At the revTPSS level, a Si_{B} center (site 2 of 4) in ordered Ga0.75Al0.25BN2 (P3m1) (doped with 25% silicon) (remark: doubtful) shows a total spin moment per cell of 0.200 μB and a highest spin moment of any atom of 0.023 μB.
At the DFT (PBEsol) level, Zn substituting for In (next to 4 As) in In5As3S3 (Pm) (1 in 15) (remark: doubtful) shows a total spin moment per cell of 0.338 μB and a highest spin moment of any atom of 0.067 μB.
According to DFT-LDA, a Pd_{Ga} center (site 1 of 2) in CaGa4O7 (C2/c) (doped with 12.5% palladium) has a total spin moment per cell of 1 μB and a highest spin moment of any atom of 0.507 μB.
According to hybrid DFT (HSE06), Ag substituting for Cd (site 2 of 2) in Cd2ZnSe3 (P3m1) (1 in 8) (remark: doubtful) has a total spin moment per cell of 0.000 μB and a highest spin moment of any atom of 0.000 μB.
According to EV93, an Ag_{Zn} center in ilmenite-type ZnTiO3 (R-3) (on 1 of 8 sublattice sites) has a total spin moment per cell of 0.996 μB and a highest spin moment of any atom of 0.409 μB.
At the DFT-LDA level, a neutral P vacancy in Ba2AuP (R-3m) (28-atom cell) (remark: doubtful: the moment doesn't fit the electron count, so bands are partly filled on this k-mesh) shows a total spin moment per cell of 0.774 μB and a highest spin moment of any atom of 0.007 μB.
According to DFT (r2SCAN), a neutral At_{Cd} center in a sheet of CdAt2 (36-atom supercell) has a total spin moment per cell of 3 μB and a highest spin moment of any atom of 1.126 μB.
At the vdW-DF2 level, a Fe_{Ru} center in LaRuSbO6 (P312) (on 1 of 6 sublattice sites) shows a total spin moment per cell of 12 μB and a highest spin moment of any atom of 1.591 μB.
At the hybrid DFT (HSE06) level, Lu substituting for Ta in Ba2LaTaO6 (R-3) (1 in 4) (remark: doubtful) shows a total spin moment per cell of 1.999 μB.
According to DFT (r2SCAN), a P_{C} center in PtZnC4N4 (P42/mcm) (on 1 of 16 sublattice sites) has a total spin moment per cell of 1.001 μB and a highest spin moment of any atom of 0.206 μB.
According to DFT (PBEsol), a neutral V_{Pb} center in Rb2PbTe2 (Ibam) (30-atom supercell) (remark: doubtful: the moment doesn't fit the electron count, so bands are partly filled on this k-mesh) has a total spin moment per cell of 1.889 μB and a highest spin moment of any atom of 0.129 μB.
According to r2SCAN0, Lu substituting for Ho in Ho2CN2O2 (P-3m1) (1 in 8) has a total spin moment per cell of 28 μB and a highest spin moment of any atom of 3.963 μB.
At the r2SCAN+D3(BJ) level, Cd substituting for La (6-fold site) in La4Ti3O12 (R-3) (1 in 8) shows a total spin moment per cell of 1 μB and a highest spin moment of any atom of 0.075 μB.
According to PBEsol+SOC, a Pt_{Cu} center in CuSiO3 (Pmma) (on 1 of 6 sublattice sites) (remark: not the ground state) has a total spin moment per cell of 4.977 μB, a highest spin moment of any atom of 0.633 μB and a highest atom-resolved orbital moment mL in absolute value of 0.083 μB.
According to DFT (PBEsol), a W_{Nb} center in NbV2Al (Fm-3m) (on 1 of 8 sublattice sites) (remark: doubtful) has a total spin moment per cell of 0.001 μB and a highest spin moment of any atom of 1.324 μB.
At the DFT (r2SCAN) level, a neutral N interstitial in In4NAs3 (P-4m2) (32-atom cell) shows a total spin moment per cell of 0.926 μB and a highest spin moment of any atom of 0.209 μB.
At the DFT (PBEsol) level, a neutral V_{In} center in InAl5As6 (C2) (48-atom supercell) (remark: doubtful: the moment doesn't fit the electron count, so bands are partly filled on this k-mesh) shows a total spin moment per cell of 0.568 μB and a highest spin moment of any atom of 0.095 μB.
At the DFT (r2SCAN) level, a neutral V_{Ru} center in TiRuO3 (R-3) (40-atom supercell) shows a total spin moment per cell of 2 μB and a highest spin moment of any atom of 0.298 μB.
At the hybrid DFT (HSE06) level, a neutral V_{Zn} center (site 2 of 4) in Cd3Zn4S7 (Cm) (28-atom supercell) (remark: doubtful) shows a total spin moment per cell of 2 μB.
At the DFT (r2SCAN) level, a N_{O} center in BiSeO (I4/mmm) (on 1 of 10 sublattice sites) (remark: doubtful: the moment doesn't fit the electron count, so bands are partly filled on this k-mesh) shows a total spin moment per cell of 0.775 μB and a highest spin moment of any atom of 0.076 μB.
According to optPBE-vdW, a neutral Ba vacancy in Ba2CuSi2O7 (C2/c) (24-atom cell) has a total spin moment per cell of 0.002 μB and a highest spin moment of any atom of 0.000 μB.
At the LMBJ level, a N_{S} center in Na2CdSTe (P3m1) (doped with 25% nitrogen) shows a total spin moment per cell of 1 μB and a highest spin moment of any atom of 0.589 μB.
According to DFT (r2SCAN), Co substituting for Mg (site 1 of 2) in Mg3V2O8 (Cmce) (1 in 6) has a total spin moment per cell of 3 μB and a highest spin moment of any atom of 2.591 μB.
At the r2SCAN+rVV10 level, a neutral Si vacancy in Ge3SiC4 (P-6m2) (32-atom cell) shows a total spin moment per cell of 0.000 μB and a highest spin moment of any atom of 0.000 μB.
At the revTPSS level, a Mo_{Mg} center (site 2 of 2) in clinopyroxene MgGeO3 (doped with 25% molybdenum) (remark: doubtful: the moment doesn't fit the electron count, so bands are partly filled on this k-mesh) shows a total spin moment per cell of 2.821 μB and a highest spin moment of any atom of 2.454 μB.
According to rVV10, a neutral I_{Tl} center in MoTlOI4 (P1) (28-atom supercell) (remark: not the ground state) has a total spin moment per cell of 2 μB and a highest spin moment of any atom of 0.392 μB.
According to DFT (r2SCAN), a Ga_{Nb} center in LaNbO4 (I41/a) (on 1 of 8 sublattice sites) has a total spin moment per cell of 2 μB and a highest spin moment of any atom of 0.362 μB.
According to TASK, a Sb_{Cd} center in ordered Mg0.5Cd0.25Zn0.25Se (P3m1) (on 1 of 4 sublattice sites) has a total spin moment per cell of 1.011 μB and a highest spin moment of any atom of 0.351 μB.
At the r2SCANh level, a Mo_{Al} center in WAlO4 (C2/m) (on 1 of 8 sublattice sites) shows a total spin moment per cell of 3 μB and a highest spin moment of any atom of 1.786 μB.
At the TM level, Sn substituting for Al in monoclinic AlNbO4 (C2/m) (1 in 6) shows a total spin moment per cell of 1.002 μB and a highest spin moment of any atom of 0.609 μB.
At the hybrid DFT (HSE06) level, Cl substituting for Te in Ga2S2Te (I41md) (1 in 6) (remark: doubtful) shows a total spin moment per cell of 0.333 μB and a highest spin moment of any atom of 0.048 μB.
At the DFT (r2SCAN) level, a Ta_{Ga} center in zinc-blende GaP (on 1 of 16 sublattice sites) shows a total spin moment per cell of 2 μB and a highest spin moment of any atom of 0.934 μB.